Simulation summary

Formula, Space group, Functional, Result
CsTlWS₄, "P2₁/m, no. 11", r2SCAN+rVV10, effective mass of holes in the a direction 0.77 mₑ; hole effective mass along [010] 1.1 mₑ
SmZrF₇, "P2₁/c, no. 14", r2SCAN, hole effective mass along [010] 10 mₑ
C₃H₃AgN₂O₃S, "P2₁/c, no. 14", r2SCAN+rVV10, hole effective mass along [010] 7.5 mₑ
NaTbSeS, R3m, r2SCAN, hole effective mass in the ab plane 0.61 mₑ; effective hole mass along the crystallographic c axis 4.2 mₑ
Dy-BTC (C₉H₃DyO₆), -, r2SCAN+rVV10, effective hole mass along the crystallographic c axis 11 mₑ
CsBe₄(BO₃)₃, "Pnma, no. 62", r2SCAN, effective hole mass along the crystallographic c axis 6.1 mₑ; hole effective mass along [010] 11 mₑ; effective mass of holes in the a direction 21 mₑ
InCmBr6, C2, r2SCAN+rVV10, hole effective mass at 12° from the normal to the ab plane 0.82 mₑ; m* of holes at 12° from the a-axis 4.1 mₑ; hole effective mass along [010] 6.8 mₑ
SrBiF₇, "P2₁/m, no. 11", r2SCAN, hole effective mass along [010] 3.2 mₑ; effective mass of holes at an angle of 2° to [10−1] 6.6 mₑ; effective mass of holes at an angle of 21° to [101] 13 mₑ
GaS, "Pnnm, no. 58", r2SCAN, effective mass of holes in the a direction 0.50 mₑ; hole effective mass along [010] 0.68 mₑ; effective hole mass along the crystallographic c axis 1.8 mₑ
ordered Mg₀.₅Cd₀.₅Te, "P3m1, no. 156", r2SCAN+rVV10, hole effective mass in the ab plane 0.74 mₑ; effective hole mass along the crystallographic c axis 2.1 mₑ
Cs₃Ca₂InCl₉, "P-3m1, no. 164", r2SCAN+rVV10, hole effective mass in the ab plane 6.3 mₑ; effective hole mass along the crystallographic c axis 36 mₑ
Mg₂ZnN₂, "C2/m, no. 12", r2SCAN, m* of holes at 9° from the a-axis 1.2 mₑ; hole effective mass at 9° from the normal to the ab plane 2.3 mₑ; hole effective mass along [010] 5.4 mₑ
C₂H₆PONSCl₂, "P-1, no. 2", r2SCAN+rVV10, hole effective mass mh* at 7° from [010] 1.8 mₑ; m* of holes at 5° from the a-axis 8.3 mₑ; hole effective mass at 3° from the normal to the ab plane 47 mₑ
C8H10O8P2U, P21/c, r2SCAN+rVV10, out-of-plane hole effective mass (⊥ ab) 2.5 mₑ; hole effective mass along [010] 6.4 mₑ; effective mass of holes in the a direction 16 mₑ
CH₁₀BN₃, "I4₁/amd, no. 141", r2SCAN+rVV10, hole effective mass in the ab plane 3.0 mₑ
YBiSn₂O₇, "Imma, no. 74", r2SCAN, effective hole mass along the crystallographic c axis 0.84 mₑ; effective mass of holes in the a direction 1.9 mₑ; hole effective mass along [010] 2.5 mₑ